{"compound": "BaIrGe", "space_group": "P213", "system": "(001) surface, 6.7 Å film", "method": "vdW-DF2", "work function φ [eV]": 3.16}
{"compound": "BaIr8P4", "space_group": "I4/m", "system": "(110) facet, slab thickness = 14.6 Å", "method": "PBEsol", "work function φ [eV]": 5.26}
{"compound": "Ta2CS2", "system": "Nb substituting for Ta in a sheet, 1 in 14", "method": "N12", "work function φ [eV]": 5.25}
{"compound": "Cr4Fe", "space_group": "C2/m", "system": "(010) facet, slab thickness = 8.0 Å", "method": "r2SCAN", "remark": "doubtful", "work function φ [eV]": 4.92}
{"compound": "Zr2CuSi4", "space_group": "Cmcm", "system": "(001) facet, slab thickness = 9.2 Å", "method": "HSE06", "work function φ [eV]": 4.41}
{"compound": "SrMg2Ag", "space_group": "Cmcm", "system": "(001) facet, slab thickness = 12.6 Å", "method": "PBEsol", "work function φ [eV]": 3.31}
{"compound": "TaNb2Co9", "space_group": "R-3m", "system": "(0001) facet, slab thickness = 6.2 Å", "method": "PBEsol+SOC", "work function φ [eV]": 4.88}
{"compound": "HfNiGe", "space_group": "Pnma", "system": "(100) facet, slab thickness = 6.4 Å", "method": "HSE06", "work function φ [eV]": 4.50}
{"compound": "Nb4W3", "space_group": "Cm", "system": "(010) surface, 6.4 Å film", "method": "r2SCAN", "work function φ [eV]": 3.92}
{"compound": "Ti3Te", "space_group": "Pm-3m", "system": "(111) facet, slab thickness = 9.4 Å", "method": "HSE06", "work function φ [eV]": 3.88}
{"compound": "SrRhCoSi2", "space_group": "I-4m2", "system": "(100) surface, 8.0 Å film", "method": "r2SCAN", "work function φ [eV]": 3.88}
{"compound": "CaPdCuZn", "space_group": "R3m", "system": "(11-20) facet, slab thickness = 6.4 Å", "method": "r2SCAN+D3(BJ)", "work function φ [eV]": 3.89}
{"compound": "SrLaO4", "space_group": "Cm", "system": "(010) facet, slab thickness = 8.1 Å", "method": "TASK", "work function φ [eV]": 4.13}
{"compound": "Ag2In3", "space_group": "C2/m", "system": "(100) facet, slab thickness = 9.0 Å", "method": "r2SCAN", "work function φ [eV]": 4.24}
{"compound": "Y3Sc2", "space_group": "R-3m", "system": "(11-20) facet, slab thickness = 3.4 Å", "method": "LDA", "work function φ [eV]": 3.19}
{"compound": "AuCd-type NbPt", "system": "(100) facet, slab thickness = 4.6 Å", "method": "r2SCAN", "work function φ [eV]": 4.62}
{"compound": "NiS2", "space_group": "Pnnm", "system": "(100) surface, 4.5 Å film", "method": "r2SCAN+rVV10", "work function φ [eV]": 5.00}
{"compound": "SrCaNiZn", "space_group": "R3m", "system": "(11-20) facet, slab thickness = 6.3 Å", "method": "r2SCAN", "work function φ [eV]": 2.99}
{"compound": "HfAu4Ga", "space_group": "Cmmm", "system": "(100) facet, slab thickness = 7.3 Å", "method": "HSE12s", "work function φ [eV]": 4.80}
{"compound": "CaMgIn", "space_group": "P-62m", "system": "(10-10) surface, 13.8 Å film", "method": "PBEsol", "work function φ [eV]": 3.19}
{"compound": "ScCoTiSi2", "space_group": "C2/m", "system": "(010) facet, slab thickness = 5.8 Å", "method": "HSE06", "work function φ [eV]": 4.16}
{"compound": "BaRh2Zn", "space_group": "R3m", "system": "(11-20) facet, slab thickness = 6.6 Å", "method": "HISS+SOC", "work function φ [eV]": 2.86}
{"compound": "Ca2Cu3Ga", "space_group": "P63/mmc", "system": "(10-10) facet, slab thickness = 9.2 Å", "method": "PBEsol", "work function φ [eV]": 2.57}
{"compound": "Ru4Ni", "space_group": "Immm", "system": "(010) facet, slab thickness = 3.7 Å", "method": "r2SCAN", "work function φ [eV]": 4.84}